Q: What does HISS give for SrSn2Te3 (space group P-3m1)?
A: The calculated band gap E_g is 1.19 eV.

Q: What does DFT-r2SCAN give for the (100) surface plane of Rb₂KTcO₄ (space group I-4) (12.7 Å film)?
A: The mean NN distance is 2.163 angstrom, the film thickness measured between the outermost atomic centers is 11.45 angstrom and the shortest nearest-neighbor distance is 1.777 angstrom.

Q: What does r2SCAN+SOC give for the neutral Sr vacancy (V_Sr) in Sr₂RuGaN (space group P4/mmm) (30-atom cell)?
A: The average DOS within approximately ±0.4 eV of the Fermi level is 0.468 states/eV per atom.

Task: estimate the vdW-DF result for neutral antisite Ag on the Au sublattice (Ag_Au) in Au₂Ag₇InSn₂ (space group Amm2) (36-atom cell).
Answer: average DOS within approximately ±0.4 eV of the Fermi level 0.295 states/eV per atom

Q: What does DFT-PBEsol give for Si on the Ge site (Si_Ge) in Mg₂Cu₃Ge (space group R-3m) (1 in 4)?
A: The substitution energy E_sub is -0.27 eV.

Task: estimate the DFT-r2SCAN result for In4AlN5 (space group R3m).
Answer: a-axis lattice constant 3.445 angstrom and c-axis length 42.54 angstrom

Q: What does DFT-r2SCAN give for Rh₂AlGaGe (space group Cm)?
A: The average DOS within approximately ±0.4 eV of the Fermi level is 0.411 states/eV per atom and the E_mix (ref. Rh₂Ga₂Ge and Rh₂Al₂Ge, both P-3m1) is -4.686 meV/atom.

Q: What does DFT-r2SCAN give for RhCo₆Pt (space group P4/mmm)?
A: The net magnetic moment μ is 1.61 Bohr magnetons per atom.